Task: estimate the DFT (PBEsol) result for Y2CH2 (P-3m1) (remark: doubtful).
Answer: density of states within about 0.2 eV of the Fermi level 0.102 states/eV per atom

Q: What does DFT (PBEsol) give for the (110) surface of Ir4ZnAlB4 (C2/m) (5.7 Å film)?
A: The density of states within about 0.2 eV of the Fermi level is 0.609 states/eV per atom.

Q: What does DFT (PBEsol) give for the (010) surface of Ta2NbN3 (Amm2) (8.8 Å film)?
A: The density of states within about 0.2 eV of the Fermi level is 0.507 states/eV per atom.

Q: What does r2SCAN meta-GGA give for the (10-10) facet of CuNiSb2 (P-3m1) (14.0 Å thick film)?
A: The density of states within about 0.2 eV of the Fermi level is 0.411 states/eV per atom.

Q: What does DFT (PBE) give for the (10-10) facet of hcp elemental ruthenium (14.0 Å thick film)?
A: The density of states within about 0.2 eV of the Fermi level is 1.183 states/eV per atom.

Q: What does DFT (PBE) give for In2CN (R-3m)?
A: The density of states within about 0.2 eV of the Fermi level is 0.444 states/eV per atom and the mean Fermi velocity is 4.888 10⁵ m/s.

Task: estimate the revPBE result for Cd3Au (Pm-3m).
Answer: density of states within about 0.2 eV of the Fermi level 0.285 states/eV per atom

Q: What does DFT (PBEsol) give for the (010) facet of Pb2SnSiCGe3 (Amm2) (12.4 Å thick film)?
A: The density of states within about 0.2 eV of the Fermi level is 0.374 states/eV per atom.